Calculated properties

When an O atom (bonded to 4 In; to 3 In without the defect; 2.71 Å from the defect) at an O vacancy holding two H (charge 0; as two H on metals; the missing O was bonded to 3 In; nearest metals In at 2.0 Å, In at 2.1 Å, In at 2.2 Å, In at 3.3 Å and Zn at 3.3 Å) in amorphous InZnO_x (In/Zn = 5/1) is calculated with r²SCAN (remark: such values missed their lab check; a learned potential made the glass), the ¹⁷O quadrupole coupling constant (C_Q) is -1.43 MHz and the EFG tensor asymmetry is 0.73.
We ran LAK on r2SCAN geometries on an O atom (bonded to 3 In and 1 Zn; to 4 In without the defect; 3.33 Å from the defect) at an O vacancy holding one H (charge -1; as H on metal; the missing O was bonded to 3 In; nearest metals In at 1.9 Å, In at 2.0 Å, In at 2.7 Å, Zn at 3.0 Å and Zn at 3.1 Å) in amorphous In-Zn oxide (In:Zn = 2:1) (remark: such values missed their lab check; a learned potential made the glass; it may ionize in a larger cell; metals trap two of the electrons, and in HSE06 such forms are almost never as stable as charge +1) and found that its ¹⁷O quadrupole coupling constant (C_Q) is 2.63 MHz.
When an O atom (bonded to 1 In and 2 Ga at 1.91 to 2.11 Å) in amorphous InGaO_x (In/Ga = 1/2) (defect-free quenched configuration #7) is calculated with LAK on r2SCAN geometries (remark: such values missed their lab check; a learned potential made the glass), the ¹⁷O quadrupole coupling constant (C_Q) is 4.13 MHz.
When an O atom (bonded to 2 In and 1 Ga; 2.53 Å from the defect) at interstitial H (charge +1; as a hydroxyl; nearest metals In at 2.5 Å, Ga at 2.7 Å, In at 2.7 Å, In at 2.8 Å and Ga at 2.9 Å) in amorphous InGaO_x (In/Ga = 1/1) is calculated with LAK on r2SCAN geometries (remark: such values missed their lab check; a learned potential made the glass), the ¹⁷O quadrupole coupling constant (C_Q) is 5.13 MHz.